compound & space group & case & method & remark & result \\
\hline
Zr2SiGeO8 & I-4 & neutral Zr vacancy (site 2 of 2), 24-atom cell & LDA & - & net spin moment of the cell 4 μB; largest spin moment on one atom 0.724 μB \\
Mg2GeSiO6 & R3 & Bi_Ge center, 1 of 4 replaced & PBE & - & net spin moment of the cell 1 μB; largest spin moment on one atom 0.173 μB \\
SnSi5C6 & P3m1 & B substituting for C (site 1 of 6), 1 in 18 & PBE0 & doubtful & net spin moment of the cell 0.109 μB; largest spin moment on one atom 0.015 μB \\
GaIn3PAs3 & R3m & neutral In_P center, periodic cell with 32 atoms & r2SCAN & doubtful: the moment doesn't fit the electron count, so bands are partly filled on this k-mesh & net spin moment of the cell 1.556 μB; largest spin moment on one atom 0.237 μB \\
β-PbF2 & - & Na_Pb center, 1 of 8 replaced & HSE06 & doubtful & net spin moment of the cell 0.238 μB; largest spin moment on one atom 0.014 μB \\
WO3 & P-421m & N substituting for O (next to 1 W), 8.33% N & r2SCAN & - & net spin moment of the cell 1 μB \\
Li8BC7 & Fmm2 & pair in the close arrangement & r2SCAN+D3(BJ) & - & net spin moment of the cell 2 μB; largest spin moment on one atom 0.182 μB \\
Nb2MgO6 & P-42_1m & Ir_Nb center (site 1 of 2), 1 of 8 replaced & PBEsol & - & net spin moment of the cell 2 μB \\
rutile GeO2 & P42/mnm & neutral Ge vacancy, 24-atom cell & PW91 & doubtful: the moment doesn't fit the electron count, so bands are partly filled on this k-mesh & net spin moment of the cell 3.705 μB; largest spin moment on one atom 0.361 μB \\
beta-Fe2BaS4 & - & neutral Ba_i center, periodic cell with 28 atoms & WC & - & net spin moment of the cell 0.000 μB; largest spin moment on one atom 2.617 μB \\
AlGaScN3 & P3m1 & neutral N_i center, periodic cell with 36 atoms & PW91 & - & net spin moment of the cell 1 μB; largest spin moment on one atom 0.577 μB \\
rock-salt LuS & Fm-3m & Ti substituting for Lu, 1 in 16 & PBEsol & doubtful & net spin moment of the cell 0.761 μB; largest spin moment on one atom 0.578 μB \\